HfK2H6 (P-62m) by r²SCAN => conduction-band effective mass 1.47 m₀